First-principles data

PBEsol predicts that MoS2: monolayer MoS2 with 3 O and 1 Si added, structure 586f2e has an energy from the start of -0.29 eV.

r2SCAN+rVV10 predicts that the (010) surface of Y2CdSe4 (P2/c) has an ionization potential of 6.3 eV.

RPBE predicts that a (101) slab of Nb4HfSb3Te (Cm) has an adsorption energy of H by RPBE of -0.09 eV.

r2SCAN predicts that GaInAsSb on InAs at −1.2% strain, cation first (remark: positive if it keeps its carrier in the second material) has a valence band offset of -0.296 eV and a conduction band offset of 0.148 eV.

r2SCAN predicts that Ga2O3, doped with 10^15 cm⁻³ Zn, grown at 950 °C with anion share 1 and 10^0 bar of hydrogen, annealed at 950 °C (remark: hydrogen from H2 or its compound with the anion, whichever gives it the lower chemical potential) has an acceptor level of 0.385 eV.

r2SCAN gives Gd2Ni4GaP3 (P4mm) a largest atomic moment of 7.08 μB, a magnetisation of 0.01 T, a size of the spin polarisation at Fermi level of 2 % and a lead of parallel spins over the best other order of -8 meV per magnetic atom.

r2SCAN gives Nb2CuLiS4 (R-3m) a formation energy of -1.2 eV per atom.

PBE predicts that the HfN/(AlN)_11/GaN structure at ε = −2% with In in atomic plane 3 of the channel (remark: planes in order from the GaN) has a sheet density of 37.0 10¹²/cm², a least buckling of a nitride plane of 0.60 Å, a depth of the electron gas of 5.85 Å and a subband splitting of 1.17 eV.

HSE06 gives chalcopyrite MgGeAs2 a computed band gap of 1.5 eV.

LDA gives I/OH-functionalized Si(111) (I:OH = 2:1, ε = +3%) (remark: counted from the hydrogen-terminated face) an added surface stress of -0.208 N/m.

r2SCAN gives Ta2Sr3Li6O11 (Pmma) a formation energy of -2.8 eV per atom.

PBEsol gives Si: silicon with 1 N and 2 O added, and 2 Si removed, in charge state −1, structure ab844a an energy from the start of -0.23 eV.